At the HSE06 with spin–orbit coupling level, hole carriers in YAg₃Te₃ [#148] shows a maximum power factor per unit relaxation time (PF/τ) at 300 K of 6.2 ×10¹⁰ W/(m K² s), a maximum power factor per unit relaxation time (PF/τ) at 600 K of 19 ×10¹⁰ W/(m K² s) and a maximum power factor per unit relaxation time (PF/τ) at 900 K of 33 ×10¹⁰ W/(m K² s).
At the r²SCAN level, InGaSnO₅ [#10] shows an optical permittivity ε_opt of 3.80, a vibrational part of the static dielectric constant of 5.97, a refractive index of 1.95, a double refraction of 0.089, a reflectivity below the band gap of 0.104 and an electronic polarizability of 11.8 Å³ per formula unit.
According to r²SCAN, Co₂Al₅ [#194] (temperature: 600 K) has a median mean free path Λ of thermal energy carriers of 13 nm, a median heat-carrier speed of 4.1 km/s and a τ_median of heat-conducting phonons of 3.4 ps.
According to r²SCAN, Ag₃ZrF₇ [#8] has an energy above hull (E_hull) of 15 meV atom⁻¹, an energy of cohesion of 4.34 eV per atom and a D_calc of 5.69 g/cm3.